Computed values

Task: estimate the PW91 result for indium on the germanium site (In_Ge) in zinc metagermanate ilmenite (1-in-8 replacement) (remark: doubtful: it includes the strain energy of another functional's geometry).
Answer: energy of substitution 2.40 eV

Task: estimate the MACE-MPA-0 (machine-learned potential) result for palladium on the ruthenium site (Pd_Ru) (next to 8 Al and 2 Co) in Ru₂CoCuAl₈ intermetallic (P4/mmm, tetragonal) (1-in-8 replacement).
Answer: energy of substitution 0.52 eV

Task: estimate the PET-OMat-S+D3(BJ) (machine-learned potential) result for Al substituting for Ge in GeSiC2 (P-6m2) (1 in 9) (remark: doubtful: it relaxed to a cell whose proportions differ from the given one's by over 8%).
Answer: energy of substitution 0.09 eV

Q: What does MACE-MPA-0 (machine-learned potential) give for Nb substituting for W (site 2 of 4) in W4SeTe7 (P3m1) (1 in 12) (remark: doubtful: it includes the strain energy of another functional's geometry)?
A: The energy of substitution is -1.00 eV.

Task: estimate the optB88-vdW result for nitrogen on the sulfur site (N_S) in ordered NbS₀.₅Se₁.₅ (P3m1, trigonal) (1-in-4 replacement) (remark: doubtful: it includes the strain energy of another functional's geometry).
Answer: energy of substitution 1.34 eV

Q: What does vdW-DF-C09 give for iron on the tungsten site (Fe_W) in WMoS₂Se₂ (P3m1, trigonal) (1-in-4 replacement) (remark: doubtful: it includes the strain energy of another functional's geometry)?
A: The energy of substitution is 2.18 eV.

Task: estimate the GGA-PBE result for Bi substituting for Hg in HgAl2S4 (I41/amd) (1 in 4) (remark: doubtful).
Answer: energy of substitution 1.54 eV

Task: estimate the PET-OMat-S (machine-learned potential) result for phosphorus on the sulfur site (P_S) (next to 1 Cd and 3 Hg) in ordered Cd₀.₅Hg₀.₅S (P3m1, trigonal) (1-in-18 replacement).
Answer: energy of substitution 1.20 eV

Task: estimate the PET-MAD-S 1.6 (machine-learned potential) result for gallium on the cadmium site (Ga_Cd) in Li₂AuCd intermetallic (Fm3̄m, cubic) (1-in-8 replacement).
Answer: energy of substitution 0.06 eV

Q: What does r²SCAN give for arsenic on the antimony site (As_Sb) (next to 2 Ga and 2 In) in ordered In₀.₅Ga₀.₅Sb (P1, triclinic) (1-in-18 replacement) (remark: doubtful: it includes the strain energy of another functional's geometry)?
A: The energy of substitution is -0.23 eV.

Q: What does LDA give for lead on the lithium site (Pb_Li) (next to 4 Bi and 4 Li) in cubic lithium bismuthide (1-in-24 replacement) (remark: doubtful: it includes the strain energy of another functional's geometry)?
A: The energy of substitution is 2.34 eV.

Task: estimate the PET-OMat-S (machine-learned potential) result for zinc on the aluminum site (Zn_Al) in TaRu₂Al intermetallic (P4/mmm, tetragonal) (1-in-8 replacement).
Answer: energy of substitution 1.03 eV

Q: What does GGA-PBE give for Te substituting for As in In2AsSb (P-4m2) (1 in 8)?
A: The energy of substitution is 0.03 eV.

Task: estimate the PET-OMat-S (machine-learned potential) result for iodine on the tellurium site (I_Te) in wurtzite magnesium telluride (1-in-18 replacement).
Answer: energy of substitution 0.64 eV

Task: estimate the PET-OMat-S (machine-learned potential) result for iodine on the sulfur site (I_S) in a sheet of GeSSe (1-in-12 replacement).
Answer: energy of substitution -0.35 eV

Q: What does GGA-PBEsol give for tantalum on the niobium site (Ta_Nb) in niobium disilicide (P3₁12, trigonal) (1-in-9 replacement)?
A: The energy of substitution is 0.25 eV.

Q: What does SevenNet-l3i5 (machine-learned potential) give for bismuth on the tin site (Bi_Sn) in lead tin selenide (Pb₂SnSe₃) (P3̄m1, trigonal) (1-in-4 replacement)?
A: The energy of substitution is 0.40 eV.

Task: estimate the LDA result for phosphorus on the germanium site (P_Ge) (site 3 of 5) in ordered Sn₀.₅Ge₀.₅ (Imm2, orthorhombic) (1-in-15 replacement).
Answer: energy of substitution 0.34 eV

Task: estimate the PBE+D3(BJ) result for antimony on the selenium site (Sb_Se) (site 1 of 3) in W₃MoS₅Se₃ (P3m1, trigonal) (1-in-9 replacement).
Answer: energy of substitution 2.16 eV

Q: What does PBE+D4 give for antimony on the sulfur site (Sb_S) (site 1 of 4) in CdZn₂S₂Te (P3m1, trigonal) (1-in-12 replacement) (remark: doubtful: it includes the strain energy of another functional's geometry)?
A: The energy of substitution is 2.26 eV.

Task: estimate the SevenNet-0 (machine-learned potential) result for bismuth on the tin site (Bi_Sn) in SnGeSi₂O₈ (Pm, monoclinic) (1-in-4 replacement).
Answer: energy of substitution 3.40 eV

Task: estimate the LDA result for Sb substituting for S (site 1 of 5) in Zn6S5Se (Cm) (1 in 10) (remark: doubtful: it includes the strain energy of another functional's geometry).
Answer: energy of substitution 3.31 eV

Task: estimate the PET-MAD-S 1.6 (machine-learned potential) result for arsenic on the silicon site (As_Si) in strontium disilicide (P4₁32, cubic) (1-in-16 replacement).
Answer: energy of substitution -0.25 eV

Q: What does PET-OMat-S (machine-learned potential) give for niobium on the tantalum site (Nb_Ta) (next to 3 C) in Ta₄CN (P3̄m1, trigonal) (1-in-16 replacement)?
A: The energy of substitution is 0.19 eV.